Calculated properties

Crystal	System	Method	Remark	Initial-state ΔBE(O 1s) vs. the O mean in the defect-free film [eV]	O 1s BE shift (initial state only, same atom, defective minus pristine) [eV]
InGaZnO$_{4}$ in a low-density amorphous state at 5.53 g/cm³	O atom (bonded to 1 In and 3 Zn; 3.40 Å from the defect) at an O vacancy (charge 0; the missing O was bonded to 2 In and 1 Zn; nearest metals In at 1.6 Å, In at 1.9 Å, Zn at 3.4 Å, Zn at 3.4 Å and Zn at 3.5 Å)	r2SCAN meta-GGA	not checked against measurements; a learned potential made the glass; with the core hole its sign may differ	0.30	0.18